Calculated properties

Formula, Symmetry, Theory, Remark, Formation energy [eV/atom], observed
MgLaTiO4, I4mm, TPSS, doubtful: it includes the strain energy of another functional's geometry, -2.7, -
Sr2Sc2FeO6, #1, PBE+U, -, -3.0, -
Y3InN4, #221, WC, doubtful: it includes the strain energy of another functional's geometry, -1.3, -
fluorite-type tin dioxide, -, LAK, -, -1.7, "SnO2 (tetragonal, P42/mnm): formation enthalpy = -580.7 kJ/mol, or -2.006 eV/atom (298 K)"
ZnTe, P63/mmc, DFT-PBE, -, -0.2, ZnTe (F-43m): formation enthalpy = -0.6094 eV/atom
BaSrSb4O12, #10, MACE-MPA-0 (machine-learned potential), -, -2.1, -
Pt4Ni2Ge3, #38, PET-OMat-S (machine-learned potential), -, -0.4, -
zirconium disulfide, #225, DFT-r2SCAN, -, -1.5, "ZrS2 (P-3m1): formation enthalpy = -135.3 kcal/mol, or -1.956 eV/atom (298 K)"
TlGaSSe, #160, AM05, -, -0.4, -
PbCuTe2, #123, DFT-r2SCAN, doubtful: it includes the strain energy of another functional's geometry, 0.0, -
ScInO3, #155, DFT-PBE, -, -2.5, -
KBiNb2O6, #38, SevenNet-l3i5 (machine-learned potential), -, -2.1, -